DFT results

Crystal & Space group & System & Theory & Remark & Result \\
\hline
ordered Mg0.5Zn0.5Hf0.5Zr0.5 & P4mm, tetragonal & (110) face, 4.4 Å slab & BLYP & doubtful: it includes the strain energy of another functional's geometry & surface energy 1.1 J/m2 \\
InAl3GaP3As2 & Cm & - & r²SCAN & - & hole mass (harmonic mean over directions) 0.298 m_e; energy of mixing from InAl4P3As2 and InGa4P3As2 in the Imm2 structure 4.884 meV/atom \\
BaMg6Al2 & P4/mmm & Sn substituting for Mg (12-fold site), 1 in 48 & r²SCAN+SOC & doubtful: it includes the strain energy of another functional's geometry & substitution energy -0.6 eV \\
ZrScN2 & R-3m, rhombohedral & As_N center, 1 out of 14 & PBEsol & - & substitution energy 4.6 eV \\
Hf3ZrMn2 & P4/mmm & neutral Mn-on-Hf antisite (14-fold site), 24-atom cell & MS-B86bl & doubtful & density of states within about 0.4 eV of the Fermi level 1.035 states/eV per atom; spin polarisation near the Fermi level -24.93 %; net spin moment of the cell 0.693 μB; largest spin moment on one atom 3.370 μB \\
InCuSc & P-62m, hexagonal & (10-10) face, 19.0 Å slab & LDA & doubtful: it includes the strain energy of another functional's geometry & surface energy 1.8 J/m2 \\
GeS & P63mc, hexagonal & atomically thin sheet, 1-layer slab & HSE06 & doubtful: it includes the strain energy of another functional's geometry & formation energy -0.2 eV/atom \\
Al2MnWO8 & Cmmm & - & PBEsol & - & mean electron effective mass 0.96 m_e \\
Ta3HfC2 & P63/mmc, hexagonal & neutral O_i center, 48 atoms per supercell & vdW-DF & - & density of states within about 0.4 eV of the Fermi level 0.533 states/eV per atom \\
Zr3Ni2Si4 & C2/m & Nb substituting for Zr (13-fold site), 1 in 9 & HISS & - & density of states within about 0.4 eV of the Fermi level 0.278 states/eV per atom \\
Ga4Ti2Ca & I4/mmm, tetragonal & - & r²SCAN+rVV10 & - & density of states within about 0.4 eV of the Fermi level 0.704 states/eV per atom \\
NbTi2CN2 & I4mm, tetragonal & (100) face, 9.1 Å slab & HSE06 & - & calculated band gap 0.0 eV \\